1. orthorhombic LiBaNpN3 (Cmcm): r2SCAN net magnetization 0.00 μ_B/atom
2. monoclinic VNi5 (C2/m): r2SCAN net magnetization 0.09 μ_B/atom
3. tetragonal Ni12Pt3Al (P4/mmm): r2SCAN net magnetization 0.57 μ_B/atom
4. rhombohedral Co3Zn2 (R-3m): r2SCAN net magnetization 0.32 μ_B/atom